{"compound": "CaRhAlSi2", "space_group": "I-4m2", "method": "r²SCAN", "N(E_F) [per eV per atom]": 0.25}
{"compound": "TiNb4Ir5", "space_group": "P4/mmm", "method": "r²SCAN", "N(E_F) [per eV per atom]": 0.70}
{"compound": "BaSrRhO3", "space_group": "C2/m", "method": "r²SCAN", "N(E_F) [per eV per atom]": 0.16}
{"compound": "Ba2PdAs2", "space_group": "C2/m", "method": "r2SCAN+rVV10", "N(E_F) [per eV per atom]": 0.47}